With G0W0@r²SCAN, we obtain for ordered LaGa0.5Al0.5O3 in R-3 (start: r²SCAN) a G₀W₀/r²SCAN gap difference Eg(direct) − Eg(fundamental) of 0.09 eV.